When ThRhGe (Cmcm, #63) is calculated with r2SCAN, the volume is 21.4 A^3/atom. We ran r2SCAN on the (30-31) surface of HfRuP (P-62m) and found that its γ_surf is 2.07 J/m².